Hf2CuBi (P21/m) by r²SCAN → average partial charge on hafnium by Bader partitioning 1.30 e, average partial charge on copper by Bader partitioning -1.39 e, average partial charge on bismuth by Bader partitioning -1.21 e
C22H32Na2O16 (P-1) by r2SCAN+rVV10 → single-crystal elastic constant C11 23.2 GPa, single-crystal elastic constant C12 16.3 GPa, single-crystal elastic constant C13 14.5 GPa, single-crystal elastic constant C22 51.9 GPa, single-crystal elastic constant C23 18.4 GPa, single-crystal elastic constant C33 55.4 GPa